HSE06 gives CuBSSe [Cc] a calculated band gap of 2.39 eV. PBEsol predicts that ordered Ba0.5Sr0.5ZrAs2O8 [C2/m] ([010]–[001] shear strain: +3.6%) has a calculated band gap of 3.48 eV. rSCAN predicts that SrIr2P2 [I4/mmm] has a calculated band gap of 0.00 eV. HSE06 gives TaW3Cu2 [Cmmm] a calculated band gap of 0.00 eV. HSE06 predicts that Fe3Co4Mn3 [P3m1] (at the lattice parameters of Fe3Co4Pd3) has a calculated band gap of 0.00 eV. DD-RSH-CAM predicts that C8H18N2Te4 [C2/m] (1 GPa) has a calculated band gap of 1.46 eV. GAM gives C12H8O2S [C2/c] a calculated band gap of 2.97 eV. HSEsol gives MoCr4In [F-43m] a calculated band gap of 0.00 eV. HSE06 predicts that NbMoAl6 [P4/mmm] has a calculated band gap of 0.00 eV. B1WC predicts that Li3CeSb2 [P-3m1] ([11-20]–[1-100] shear strain: +2.4%) has a calculated band gap of 0.50 eV. MN15-L predicts that CaSn2Zn3O6 [P4mm] has a calculated band gap of 0.00 eV. GW (G0W0 from r2SCAN) gives ScAgOSe [P4/nmm] a calculated band gap of 2.07 eV. r2SCAN predicts that Ga2AlAs3 [F222] has a calculated band gap of 0.00 eV. Experiment gives unstrained In2O3 (cubic bixbyite, Ia-3) a band gap of 2.9 eV (indirect). r2SCAN gives In2O3 (indium(III) oxide) [Cmc21] (biaxial ε∥ = -3%, (001) plane) a calculated band gap of 1.74 eV. HLE17 gives Hf2Ti2In [Pmmm] (-2% biaxial strain in the (001) plane) a calculated band gap of 0.00 eV. rev-vdW-DF2 gives ZnSnN2 (zinc tin nitride) [R3m] (initial structure: R3m) a calculated band gap of 0.00 eV. N12 gives Zr3TiO [Pm-3m] a calculated band gap of 0.00 eV. HSE06 predicts that KAgC2N2 [R-3m] (ε = -3% along [1-100], all other strain components zero) has a calculated band gap of 4.54 eV. revTPSS gives NbRu3O8 [C2/m] a calculated band gap of 0.00 eV. Experiment gives AgInS2 (phase not stated) a band gap of 1.9 eV (300 K, thermal gap). optPBE-vdW gives AgInS2 [Amm2] a calculated band gap of 0.00 eV. r2SCAN gives C7H10Se5 [P1] a calculated band gap of 1.63 eV. PBEsol gives Cr2RuPt [Pmmm] a calculated band gap of 0.00 eV. r2SCAN gives In4SnSe8 [R3m] (remark: doubtful: the gap is so narrow that the bands may be crossed or inverted) a calculated band gap of 0.08 eV. GW (G0W0 from r2SCAN) predicts that CO2 (carbon dioxide) [P42/mnm] has a calculated band gap of 10.80 eV.